Calculated properties

rev-vdW-DF2 run on the reaction MoO2Cl2* + Si* → MoO2Cl* + SiCl* on Si-terminated Mo3Si(110) precovered with 11.8 O per nm², 1.35 nm² cell (remark: the layer has a lower arrangement that the search missed; the barrier may be too high, as the path starts above the reactants' lowest state; the surface itself rearranges; the layer rearranges into a higher form than its reference, and a lower one may exist) finished: molybdenum-chlorine distance in the activated complex (bond being broken) = 2.68 Å, Cl–Si distance in the transition state, forming bond = 2.58 Å, ν_imag of the transition state (magnitude, slab frozen) = 103 1/cm, net Bader charge of the adsorbate at the transition state = -0.91 e, ZPE correction to Ea,fwd = -0.03 eV
rev-vdW-DF2 run on the reaction MoCl5* + Al* → MoCl4* + AlCl* on Mo(110) precovered with 14.3 Al per nm², 1.12 nm² cell (remark: a lower path, on which other bonds change too, may exist) finished: molybdenum-chlorine distance in the activated complex (bond being broken) = 3.28 Å, Cl–Al distance in the transition state, forming bond = 3.06 Å, ν_imag of the transition state (magnitude, slab frozen) = 85 1/cm, net Bader charge of the adsorbate at the transition state = -2.97 e, ZPE correction to Ea,fwd = -0.03 eV
rev-vdW-DF2 run on reaction of adsorbed MoCl₅ with adsorbed SiCl₃ to adsorbed MoCl₄ and adsorbed SiCl₄ on Si-terminated hexagonal MoSi₂(10-11) (remark: the surface itself rearranges; further bonds break past the saddle) finished: molybdenum-chlorine distance in the activated complex (bond being broken) = 3.83 Å, Cl–Si distance in the transition state, forming bond = 2.54 Å, ν_imag of the transition state (magnitude, slab frozen) = 120 1/cm, net Bader charge of the adsorbate at the transition state = -2.30 e, ZPE correction to Ea,fwd = -0.03 eV